Calculated properties

formula	symmetry	theory	result
trigonal BiRu₂O₆(0001)	P3̄1m	r2SCAN+rVV10	ionization potential 4.28 eV
orthorhombic SrLaSc₂O₅F	Cmc2₁	DFT-r2SCAN	volume 13.5 Å³ per atom